With MACE-MPA-0 (machine-learned potential), we obtain for W3MoB8 (space group P3m1) an elastic stiffness c44 of 167.3 GPa.
With GW (G0W0@PBE), we obtain for rhombohedral indium fluoride InF3 (space group R-3c) a theoretical E_g of 7.21 eV. When it is measured, the band gap is 8.2 eV.
Calculations on monoclinic NiPS3 (space group C2/m) with HSEsol yield a net magnetization of 0.00 Bohr magnetons per atom.
With PBEsol, we obtain for orthorhombic zirconium niobium oxide Zr3NbO8 (space group Pmmm) an E_form of -3.24 eV/atom.
Calculations on monoclinic silver bismuth oxide AgBiO2 (space group P21/m) with r2SCAN (remark: doubtful: it includes the strain energy of another functional's geometry) yield an E_form of -0.89 eV/atom.
With PBE, we obtain for tetragonal potassium lanthanum zirconium selenide KLaZr2Se6 (space group P4/mmm) (remark: doubtful: it includes the strain energy of another functional's geometry) an E_form of -1.35 eV/atom.
Calculations on monoclinic Sc4O3S3 (space group P2/m) with SCAN yield a theoretical E_g (direct) of 0.473 eV.
With PBE, we obtain for orthorhombic HfGeO4 (space group Pmn21) a m_h* (harmonic average over directions) of 1.801 m_e.